Computed values

formula; symmetry; functional; L* (CIELAB colour); CIELAB red-green coordinate a*; CIELAB b*; chroma C*
hexagonal Ta; P63/mmc; DFT (r2SCAN); 82; 0.00; -1; 2
tetragonal Sc4Cu3Ga16; P4/mmm; DFT (r2SCAN); 85; -1; 0.00; 1
cubic KSrFeCmO6; F-43m; r²SCAN+U; 63; 5; 12; 13
monoclinic La6GeP2Se3; C2/m; r²SCAN+rVV10; 56; -2; -9; 9
tetragonal Mg2PdIn2; I41/amd; DFT (r2SCAN); 89; 1; 2; 2
tetragonal Y2PtIn; P4/mmm; DFT (r2SCAN); 76; 1; 2; 3
tetragonal Mg2Ag3; I4/mmm; DFT (r2SCAN); 89; 3; 4; 5
Ag3IrI2Cl6; C2/m; r²SCAN+rVV10; 42; -7; -10; 12
monoclinic Sr3Au4Al7; C2/m; DFT (r2SCAN); 84; -2; 3; 4
tetragonal YMgSn2; P4/mmm; DFT (r2SCAN); 82; 3; 0.00; 3
Hf4ZrZn; P4/mmm; DFT (r2SCAN); 77; 0.00; 3; 3
orthorhombic HfNbMo; Imma; DFT (r2SCAN); 84; -3; 1; 3
monoclinic La4SeBr5; C2/m; r²SCAN+rVV10; 60; 9; 8; 12
tetragonal Ag2ZnInS4; I-4; DFT (r2SCAN); 41; 0.00; -11; 11
SrIr2GaSi; P4/nmm; DFT (r2SCAN); 78; 2; 4; 4
ZnAs; Cm; DFT (r2SCAN); 72; -3; 0.00; 3
tetragonal MgCoRh2; P4/mmm; DFT (r2SCAN); 84; 0.00; -1; 1
Au6In2Si; R-3m; DFT (r2SCAN); 89; 0.00; 6; 6
monoclinic YPtZn3; P21/m; DFT (r2SCAN); 83; 0.00; 6; 6
La3Mg3Ir2Au; P-62m; DFT (r2SCAN); 79; 1; 1; 2
ZnIn5Ga; C2/c; DFT (r2SCAN); 96; 0.00; 0.00; 0.00
tetragonal Ge5SbTe4; I4/mmm; r²SCAN+rVV10; 92; 1; -1; 2
rhombohedral WRu4Ga3; R-3m; DFT (r2SCAN); 78; -1; -1; 2
orthorhombic BaRuSi; Cmcm; r²SCAN+rVV10; 65; -3; -4; 5